{"formula": "tetragonal SnO", "case": "2D sheet, 1 ML", "xc": "rev-vdW-DF2", "enthalpy of formation [eV per atom]": -1.36}